According to SevenNet-l3i5 (machine-learned potential), BaNiF6 (R-3m) has a volume of 14.1 Å³ per atom.
At the r2SCAN+D3(BJ) level, WReS2Te2 (Cm) (at p = 2 GPa) shows a volume of 20.7 Å³ per atom.
According to GGA-PBEsol, CrPt9Cu2 (P4/mmm) has a volume of 14.2 Å³ per atom.
According to r2SCAN+rVV10, NiPt3O8 (P-3m1) (+1.5% biaxial strain in the (0001) plane) has a volume of 11.1 Å³ per atom.
At the HSE level, TiSiGe (Amm2) (+1.5% biaxial strain in the (010) plane) shows a volume of 15.3 Å³ per atom.
According to HSE, MnIr2 (C2/m) (remark: not the ground state; doubtful) has a volume of 12.8 Å³ per atom.
At the PET-MAD-S 1.6 (machine-learned potential) level, HfAuF6 (Fm-3m) shows a volume of 19.4 Å³ per atom.
According to r²SCAN, InAl5P2As4 (P3m1) has a volume of 22.9 Å³ per atom.
At the rev-vdW-DF2 level, NiNO2F6 (Cmmm) shows a volume of 11.7 Å³ per atom.
At the GGA-PBEsol level, CrCo3 (I4/mmm) (+0.5% biaxial strain in the (001) plane) (remark: doubtful) shows a volume of 10.3 Å³ per atom.
At the CHGNet 0.3.0 (machine-learned potential) level, Hf2Ti2PdCu (Cmmm) (biaxially strained by -3.6% in the (001) plane) (remark: doubtful: it relaxed to a cell whose proportions differ from the given one's by over 8%) shows a volume of 17.3 Å³ per atom.
At the GGA-PBEsol level, CrPd3 (I4/mmm) (biaxially strained by -0.8% in the (001) plane) shows a volume of 14.0 Å³ per atom.